Q: What does HSE06 hybrid DFT give for a random alloy of Ca0.767Mg0.233CN2 [R-3m]?
A: The calculated energy gap is 4.88 eV.

Task: estimate the HSE06 hybrid DFT result for a random alloy of YLuO3 [Ia-3].
Answer: calculated energy gap 5.48 eV